Calculated properties

At the PBE+D3(BJ) level, LaNbS₄ (Cm) shows a formation energy of -1.25 eV/atom.
According to SCAN, HfZrTa₂O₈ (Pm) (remark: doubtful: it includes the strain energy of another functional's geometry) has a formation energy of -3.22 eV/atom.
At the PBEsol level, Li2VSe2 (Fmm2) shows a formation energy of -0.73 eV/atom.
At the SevenNet-0 (machine-learned potential) level, Zr₂Pd₃AlCl₂ (I4̄m2) (remark: doubtful: it includes the strain energy of another functional's geometry) shows a formation energy of -0.93 eV/atom.
According to LDA, SnPt2S6 (P-3m1) (remark: doubtful: it includes the strain energy of another functional's geometry) has a formation energy of -0.52 eV/atom.
At the LDA level, SiGe (Pmc21) shows a formation energy of 0.01 eV/atom.
At the PET-OMAD-S (machine-learned potential) level, InB₂N₂P (Cm) shows a formation energy of -0.18 eV/atom.
According to LDA, cesium hexachlorostannate (I4/mmm) (remark: doubtful: it includes the strain energy of another functional's geometry) has a formation energy of -1.90 eV/atom.
At the r2SCAN+D4 level, TlGaSeTe (R3m) (remark: doubtful: it includes the strain energy of another functional's geometry) shows a formation energy of -0.29 eV/atom.
At the r2SCAN level, CaB₂SnO₆ (R3̄) (remark: doubtful: it includes the strain energy of another functional's geometry) shows a formation energy of -2.62 eV/atom.
According to PBEsol, a two-dimensional crystal of SrBi₂Te₄ has a formation energy of -0.58 eV/atom.
According to RPBE, Ca₂ScMnBi₄ (P4̄m2) has a formation energy of -0.47 eV/atom.
According to PBE, Sb₂CoNiO₆ (P4mm) (remark: doubtful: it includes the strain energy of another functional's geometry) has a formation energy of -0.96 eV/atom.
At the PBEsol+D3 level, In8Se5S3 (P3m1) (remark: doubtful: it includes the strain energy of another functional's geometry) shows a formation energy of -0.53 eV/atom.
According to PBE, InGaN₂ (P3m1) (remark: doubtful: it includes the strain energy of another functional's geometry) has a formation energy of -0.08 eV/atom.
According to SCAN, In₂GaAlP₄ (R3m) (remark: doubtful: it includes the strain energy of another functional's geometry) has a formation energy of -0.43 eV/atom.